GaP [P42/mnm], temperature: 300, bands: hse06, doping: 19; Boltzmann transport with scattering in proportion to the density of states (r²SCAN's bands fitted to HSE06's, without spin-orbit coupling); Seebeck coefficient α at 300 K for 10¹⁹ cm⁻³ electron doping with relaxation time τ ∝ 1/DOS: -154 uV/K; thermoelectric power for 10¹⁹ holes/cm³ at 300 K in the DOS scattering model: 270 uV/K
CdSb2 [I4122], temperature: 300, bands: hse06, doping: 19; Boltzmann transport with scattering in proportion to the density of states (r²SCAN's bands fitted to HSE06's, with spin-orbit coupling); Seebeck coefficient α at 300 K for 10¹⁹ cm⁻³ electron doping with relaxation time τ ∝ 1/DOS: -64 uV/K; thermoelectric power for 10¹⁹ holes/cm³ at 300 K in the DOS scattering model: 84 uV/K
NaLiTlSb [P4/nmm], temperature: 300, bands: hse06, doping: 19; Boltzmann transport with scattering in proportion to the density of states (r²SCAN's bands fitted to HSE06's, with spin-orbit coupling); Seebeck coefficient α at 300 K for 10¹⁹ cm⁻³ electron doping with relaxation time τ ∝ 1/DOS: -103 uV/K; thermoelectric power for 10¹⁹ holes/cm³ at 300 K in the DOS scattering model: 262 uV/K
Ag2ZnGeTe4 [I-4], temperature: 300, bands: hse06, doping: 19; Boltzmann transport with scattering in proportion to the density of states (r²SCAN's bands fitted to HSE06's, with spin-orbit coupling); Seebeck coefficient α at 300 K for 10¹⁹ cm⁻³ electron doping with relaxation time τ ∝ 1/DOS: -167 uV/K; thermoelectric power for 10¹⁹ holes/cm³ at 300 K in the DOS scattering model: 100 uV/K
Mg5ZnSb4 [P3m1], temperature: 300, bands: hse06, doping: 19; Boltzmann transport with scattering in proportion to the density of states (r²SCAN's bands fitted to HSE06's, with spin-orbit coupling); Seebeck coefficient α at 300 K for 10¹⁹ cm⁻³ electron doping with relaxation time τ ∝ 1/DOS: -200 uV/K; thermoelectric power for 10¹⁹ holes/cm³ at 300 K in the DOS scattering model: 124 uV/K